Crystal	System	Functional	C$_Q$(¹¹⁵In) [MHz]	Electric field gradient asymmetry parameter	net unpaired spin inside the atomic Voronoi polyhedron [electrons]	s-orbital spin population in the atom's PAW sphere [electrons]	Integrated p spin density inside the atomic PAW sphere [electrons]	d-projected spin magnetization within the atom's PAW sphere [electrons]
bixbyite In$_2$O$_3$	defect pair of substitutional N on the O site and an In monovacancy, charge 0, spin 1, on the In site with 6 O at a mean 2.19 Å, about C1 symmetry, nucleus: In with 5 O at 2.09 to 2.18 Å, 3.47 Å from the atom with the most spin	HSE06 hybrid DFT	323	0.16	0.009	0.001	0.004	0.002